formula	symmetry	case	functional	mean initial-state E_B(Se 3d5/2) [eV]	site-to-site spread (max − min) of Se 3d5/2 binding energies in the initial-state approximation [eV]
In2HSe3I	Cm	element: Se	r2SCAN, initial state alone	52.63	1.42